Simulation summary

With HSE, we obtain for Pb4SnS2Se3(0 1 0) in No. 8 (8.5 Å thick film) an IP of 4.77 eV. Calculations on a neutral Cs vacancy in CsGdS2 in P63/mmc (32-atom cell, from the pure elements) with GGA-PBEsol yield a defect formation enthalpy ΔHf of 3.07 eV. Calculations on RuRh2Pd in No. 166 with PET-OMat-S (machine-learned potential) yield a formation energy from the elements of 0.02 eV/atom. With PET-OMAD-S (machine-learned potential), we obtain for a zinc dopant on a silver site in Ba3Pd7Ag2 in No. 12 (site fraction 1/6) a ΔE_sub of -0.79 eV. With GGA-PBEsol, we obtain for a scandium dopant on a lead site in pyrite-type PbO2 (site fraction 1/8) a total spin moment per cell of 1.031 μB and a max. atomic spin moment ms of 0.115 μB. With rev-vdW-DF2, we obtain for ZrNbAlC in No. 186 an average DOS within approximately ±0.4 eV of the Fermi level of 0.357 states/eV per atom. With HSE, we obtain for the (001) surface of ScZr4N4 in I4/m (6.8 Å film) (remark: doubtful: it includes the strain energy of another functional's geometry) an E_surf of 1.50 J m-2. With rev-vdW-DF2, we obtain for RuCu3Al4 in No. 123 an average DOS within approximately ±0.4 eV of the Fermi level of 0.339 states/eV per atom. Calculations on Th2N2Se(11-20) in No. 164 (8.0 Å thick film) with HSE yield a mean distance to the closest neighbouring atom of 2.415 angstrom, a film thickness (nucleus to nucleus) of 6.296 angstrom and a shortest interatomic distance of 2.222 angstrom. Calculations on TmAuSn in F-43m with r²SCAN yield a magnetic moment of 0.56 μB per atom. Calculations on NaO in No. 194 with r²SCAN (remark: doubtful) yield a hole eff. mass (directional harmonic avg.) of 2.197 m₀. With PET-OMAD-S (machine-learned potential), we obtain for Y2GaAu in No. 38 a volume of 23.0 Å^3/atom.